DFT results

crystal  space group  case  theory  remark  result
Si  -  complex of a substitutional Al dopant and a substitutional C dopant, net charge -1 e  r2SCAN meta-GGA  such values missed their lab check; one k-point can split like atoms by about 0.3 eV; the frozen core may make Si's shifts 10 to 20% too large  initial-state Si 2p binding-energy shift from the perfect crystal (mean over 3 atoms 2.5 Å from the defect's centre) 0.30 eV; initial-state Si 2p binding-energy shift from the perfect crystal (mean over 3 atoms 3.1 Å from the defect's centre) -0.79 eV; initial-state Si 2p binding-energy shift from the perfect crystal (mean over 5 atoms 3.8 Å from the defect's centre) -0.20 eV; initial-state Si 2p binding-energy shift from the perfect crystal (mean over 5 atoms 4.1 Å from the defect's centre) -0.38 eV; initial-state Si 2p binding-energy shift from the perfect crystal (mean over 3 atoms 4.5 Å from the defect's centre) -0.23 eV
alpha-quartz SiO2  #154  Br replacing O, net charge +1 e  r2SCAN meta-GGA  such values missed their lab check; the frozen core may make Si's shifts 10 to 20% too large  initial-state Si 2p binding-energy shift from the perfect crystal (one atom 2.3 Å from the defect's centre, the lower in value of 2 sorts there) 1.67 eV; initial-state Si 2p binding-energy shift from the perfect crystal (one atom 2.3 Å from the defect's centre, the higher in value of 2 sorts there) 1.75 eV; initial-state Si 2p binding-energy shift from the perfect crystal (one atom 3.3 Å from the defect's centre) 0.79 eV; initial-state Si 2p binding-energy shift from the perfect crystal (one atom 3.6 Å from the defect's centre) 0.94 eV